Computed values

[r²SCAN on HSE06 geometries] monoclinic HfO2, S–W defect pair (S_{O}–W_{Hf}), charge 0, spin 1, on the O site with 3 Hf at a mean 2.08 Å, about C1 symmetry, nucleus: Hf with 6 O at 2.03 to 2.34 Å and 1 S at 2.39 Å, 4.4 Å from the atom with the most spin (remark: hardly checked against measurements for such a metal; the isotropic part lacks core polarization): isotropic hyperfine coupling constant of ¹⁷⁷Hf = 11.6 MHz, ¹⁷⁷Hf anisotropic hyperfine parameter b (A∥ = a + 2b) = 0.83 MHz